compound, space group, system, theory, remark, result
In2TeSe, "P4/mmm, No. 123", -, LDA, -, electronic DOS in a window of about ±0.4 eV centered on the Fermi energy 0.446 states/eV per atom
rutile-type CrO2, -, "Fe-on-Cr substitution (Fe_Cr), dopant: Fe, 25%", PBE+U, -, electronic DOS in a window of about ±0.4 eV centered on the Fermi energy 0.250 states/eV per atom; near-E_F spin polarization 97.84 %; total magnetic moment per cell 10 μB; largest on-site spin moment 3.738 μB
HfMoCN, P3m1, -, PBEsol, -, electronic DOS in a window of about ±0.4 eV centered on the Fermi energy 0.366 states/eV per atom
Ta3Sb, "Pm-3n, No. 223", -, PBEsol, -, electronic DOS in a window of about ±0.4 eV centered on the Fermi energy 0.475 states/eV per atom
NbHfCN, "R3m, No. 160", "Zr-on-Hf substitution (Zr_Hf), 1-in-7 replacement", LDA, -, electronic DOS in a window of about ±0.4 eV centered on the Fermi energy 0.309 states/eV per atom
Al6TaTi, "P4/mmm, No. 123", "Hf-on-Ta substitution (Hf_Ta), 1-in-4 replacement", LAK, -, electronic DOS in a window of about ±0.4 eV centered on the Fermi energy 0.300 states/eV per atom
Cd4MgO5, "C2/m, No. 12", "In-on-Cd substitution (In_Cd) (site 2 of 2), 1-in-12 replacement", PBEsol, -, electronic DOS in a window of about ±0.4 eV centered on the Fermi energy 0.044 states/eV per atom
AcH2, "Fm-3m, No. 225", "F-on-H substitution (F_H), 1-in-32 replacement", PBEsol, -, electronic DOS in a window of about ±0.4 eV centered on the Fermi energy 0.292 states/eV per atom
fcc La, "Fm-3m, No. 225", "substitutional Y dopant (Y_La), 1-in-27 replacement", WC, "doubtful: the cells may differ in a second way, such as a distortion that only some of them made, so their differences needn't come from the stated change", electronic DOS in a window of about ±0.4 eV centered on the Fermi energy 1.621 states/eV per atom
NiCoTiSi6, "P3m1, No. 156", "Ga-on-Si substitution (Ga_Si) (next to 3 Co, 1 Ni and 6 Si), dopant: Ga, 4.17%", PBE, -, electronic DOS in a window of about ±0.4 eV centered on the Fermi energy 0.317 states/eV per atom
Ir3Pa, "P4/mmm, No. 123", "neutral Ir antisite on the Pa site (Ir_Pa), +2.4% biaxial strain in the (001) plane, 32-atom supercell", AM05, -, electronic DOS in a window of about ±0.4 eV centered on the Fermi energy 0.759 states/eV per atom
MoN, "P6_3/mmc, No. 194", "neutral O at an interstitial site (O_i), 32-atom simulation cell", RPBE, -, electronic DOS in a window of about ±0.4 eV centered on the Fermi energy 0.415 states/eV per atom
SnSi4C3Ge2, "P3m1, No. 156", -, WC, -, electronic DOS in a window of about ±0.4 eV centered on the Fermi energy 0.133 states/eV per atom
ZrTiTeSe3, -, sheet, LDA, -, electronic DOS in a window of about ±0.4 eV centered on the Fermi energy 0.280 states/eV per atom
NiCoSi4, "R-3m, No. 166", "In-on-Si substitution (In_Si) (10-fold site), 1-in-16 replacement", RPBE, -, electronic DOS in a window of about ±0.4 eV centered on the Fermi energy 0.251 states/eV per atom
Al6AgAuLa2, "Cmm2, No. 35", "Cd-on-Al substitution (Cd_Al) (next to 1 Ag and 4 Al), 1-in-18 replacement", PBEsol, -, electronic DOS in a window of about ±0.4 eV centered on the Fermi energy 0.324 states/eV per atom